First-principles data

compound & space group & theory & remark & COOH adsorption energy (BEEF-vdW) [eV] & BEEF-vdW adsorption energy difference (COOH minus HCOO) [eV] & HCOO adsorption energy (BEEF-vdW) [eV] \\
\hline
ordered Mg₀.₂₅Cd₀.₇₅Ag₂In(110) surface & Pm3̄m, #221 & BEEF-vdW, on RPBE's structures & relaxed again to a volume 9% larger than its try's & -0.57 & 1.25 & -1.82 \\